r²SCAN+rVV10 run on scandium beryllium phosphide (ScBe3P3) (space group P63/mmc) finished: magnetic moment per atom = 0.0 μ_B/atom
r²SCAN run on K2Pt2In (space group Immm) finished: magnetic moment per atom = 0.0 μ_B/atom
r²SCAN run on nickel hafnium nitride (NiHfN2) (space group P4/mmm) finished: magnetic moment per atom = 0.0 μ_B/atom
r²SCAN run on intermetallic BaCo2Ga3Al6 (space group P6/mmm) finished: magnetic moment per atom = 0.0 μ_B/atom
HSE run on cesium silver gold phosphide (Cs3Ag2AuP2) (space group C2/m) finished: magnetic moment per atom = 0.0 μ_B/atom
GGA-PBE run on intermetallic Mn2Pd (space group I4/mmm) finished: magnetic moment per atom = 0.0 μ_B/atom
r²SCAN run on magnesium manganese sulfide (Mg3MnS4) (space group Cmmm) finished: magnetic moment per atom = 0.0 μ_B/atom
r²SCAN run on ZnF2 (space group I-42d) finished: magnetic moment per atom = 0.0 μ_B/atom
r²SCAN run on H2B4O7 (space group P21) finished: magnetic moment per atom = 0.0 μ_B/atom
r²SCAN run on LiZn3BO5 (space group C2221) finished: magnetic moment per atom = 0.0 μ_B/atom
r²SCAN+rVV10 run on AuRhTeBr2 (space group P21/m) finished: magnetic moment per atom = 0.0 μ_B/atom
r²SCAN run on UCN (space group C2/m) (remark: the magnetic order is undecided) finished: magnetic moment per atom = 0.4 μ_B/atom
r²SCAN run on CsClF (space group I4/mcm) finished: magnetic moment per atom = 0.0 μ_B/atom
r²SCAN+U run on CrTiCl2F4 (space group C2/c) finished: magnetic moment per atom = 0.0 μ_B/atom
GGA-PBE run on manganese zinc indium carbide (Mn12Zn3InC4) (space group Im-3m) finished: magnetic moment per atom = 1.4 μ_B/atom
r²SCANh run on LiBeB3N4 (space group Pm) finished: magnetic moment per atom = 0.0 μ_B/atom